First-principles data

crystal  case  functional  remark  harmonic wavenumber [cm-1]  harmonic wavenumber with D in place of H [cm-1]
α-cristobalite SiO2(101) with 4.9 single silanols per nm²  band of the Zr-O stretch of OH bonded to Zr (the higher in wavenumber of 2 such; one mode per cell) at the reacting site before the step Zr-O-H* + Hf(NMe2)4 → Zr-O-Hf(NMe2)3* + HNMe2 (earlier: ZrCl4 binds at O-H and loses Cl as HCl, then H2O replaces the grafted group's Cl with OH, releasing HCl (three times)), 1.6 nm² cell  r2SCAN+rVV10  such values missed their lab check in r2SCAN+rVV10; less sure, as it couples to atoms that were held  702  681